Simulation summary

compound  space group  case  theory  remark  result
(101̄0)-oriented YNb₂B₆ surface  P6/mmm  t_film = 4.7 Å  GGA-PBEsol  -  density of electronic states g(E) within roughly 0.2 eV on either side of the Fermi level 0.536 states/eV per atom
MnAg3Se4  I-42m  -  GGA-PBEsol  -  density of electronic states g(E) within roughly 0.2 eV on either side of the Fermi level 0.461 states/eV per atom; spin polarization P close to the Fermi level 67.21 %; G_Hill 6.39 GPa; E_VRH 18.52 GPa; C11 72.55 GPa; C12 60.73 GPa
(101̄0)-oriented Sc₃RhAl₃Si₂ surface  P6̄2m  t_film = 5.7 Å  vdW-DF-cx  -  density of electronic states g(E) within roughly 0.2 eV on either side of the Fermi level 0.530 states/eV per atom
CrB-type YGe  -  -  GGA-PBEsol  -  density of electronic states g(E) within roughly 0.2 eV on either side of the Fermi level 0.488 states/eV per atom; average electron speed at the Fermi level 4.775 10⁵ m/s
(101)-oriented BaMgCu surface  P4/nmm  t_film = 7.8 Å  HSE  -  density of electronic states g(E) within roughly 0.2 eV on either side of the Fermi level 0.576 states/eV per atom
MgNi3  P63/mmc  (10-10) surface, 8.9 Å film  v2-sregTM  -  density of electronic states g(E) within roughly 0.2 eV on either side of the Fermi level 0.797 states/eV per atom; spin polarization P close to the Fermi level -56.16 %; maximum site-projected spin moment 0.561 Bohr magnetons
La2Zr3Zn2  -  (11-20) film, about 8 Å thick (on the ordered crystal's own axes)  GGA-PBEsol  -  density of electronic states g(E) within roughly 0.2 eV on either side of the Fermi level 1.170 states/eV per atom
Rh4Co5  I4/mmm  (110) surface, 10.8 Å film  rev-vdW-DF2  -  density of electronic states g(E) within roughly 0.2 eV on either side of the Fermi level 1.561 states/eV per atom; spin polarization P close to the Fermi level -29.41 %; maximum site-projected spin moment 1.840 Bohr magnetons
NbW2Mo4  Fmmm  (110) surface, 3.9 Å film  LDA  -  density of electronic states g(E) within roughly 0.2 eV on either side of the Fermi level 1.125 states/eV per atom
(110)-oriented Ru₄NiAl₅ surface  P4/mmm  t_film = 8.4 Å  r²SCAN  -  density of electronic states g(E) within roughly 0.2 eV on either side of the Fermi level 0.710 states/eV per atom
(110)-oriented Sc₄WRu₅ surface  P4/mmm  t_film = 4.4 Å  r²SCAN  doubtful  density of electronic states g(E) within roughly 0.2 eV on either side of the Fermi level 0.608 states/eV per atom
(101̄1)-oriented Pt₂Ag₃ surface  R3̄m  t_film = 9.6 Å  HSE  -  density of electronic states g(E) within roughly 0.2 eV on either side of the Fermi level 0.338 states/eV per atom
(101̄0)-oriented Ti₂Cu₃Al surface  P6₃/mmc  t_film = 12.8 Å  r2SCAN+D3(BJ)  -  density of electronic states g(E) within roughly 0.2 eV on either side of the Fermi level 0.580 states/eV per atom; spin polarization P close to the Fermi level 6.76 %; maximum site-projected spin moment 1.227 Bohr magnetons
(001)-oriented HfTaSi surface  I4/mmm  t_film = 14.5 Å  vdW-DF-cx  -  density of electronic states g(E) within roughly 0.2 eV on either side of the Fermi level 0.560 states/eV per atom
(100)-oriented MoFe₄ surface  I4/m  t_film = 9.6 Å  r²SCAN  doubtful  density of electronic states g(E) within roughly 0.2 eV on either side of the Fermi level 0.663 states/eV per atom; spin polarization P close to the Fermi level -12.70 %; maximum site-projected spin moment 3.071 Bohr magnetons
(101̄0)-oriented Pt₅Ni surface  P6̄2m  t_film = 16.3 Å  HISS  doubtful: the run may have ended in a false, metastable or unconverged electronic or spin state  density of electronic states g(E) within roughly 0.2 eV on either side of the Fermi level 0.456 states/eV per atom; spin polarization P close to the Fermi level -51.24 %; maximum site-projected spin moment 1.557 Bohr magnetons
Ta₂Mo₅  R3̄m  -  HSEsol+SOC  -  density of electronic states g(E) within roughly 0.2 eV on either side of the Fermi level 0.338 states/eV per atom
(001)-oriented ε1-Cu₃Ge surface  -  t_film = 13.5 Å  vdW-DF3-opt1  -  density of electronic states g(E) within roughly 0.2 eV on either side of the Fermi level 0.294 states/eV per atom
(110)-oriented Sc₂RhZn surface  P4/mmm  t_film = 9.1 Å  GGA-PBEsol  -  density of electronic states g(E) within roughly 0.2 eV on either side of the Fermi level 0.777 states/eV per atom
(110)-oriented AgCu₅Zn₄ surface  P4/mmm  t_film = 8.3 Å  HSE  doubtful: the cells may differ in a second way, such as a distortion that only some of them made, so their differences needn't come from the stated change  density of electronic states g(E) within roughly 0.2 eV on either side of the Fermi level 0.275 states/eV per atom
(100)-oriented SrMgPd surface  Pnma  t_film = 11.3 Å  r2SCAN+D3(BJ)-ATM  -  density of electronic states g(E) within roughly 0.2 eV on either side of the Fermi level 0.491 states/eV per atom
Nb₄RhPt₃  P4/mmm  -  SOGGA  -  density of electronic states g(E) within roughly 0.2 eV on either side of the Fermi level 0.713 states/eV per atom
ScGe2  Cmcm  (100) surface, 3.9 Å film  optB86b-vdW  -  density of electronic states g(E) within roughly 0.2 eV on either side of the Fermi level 0.933 states/eV per atom
(010)-oriented TiNi₂CuAl₂ surface  Amm2  t_film = 6.3 Å  GGA-PBEsol  -  density of electronic states g(E) within roughly 0.2 eV on either side of the Fermi level 0.740 states/eV per atom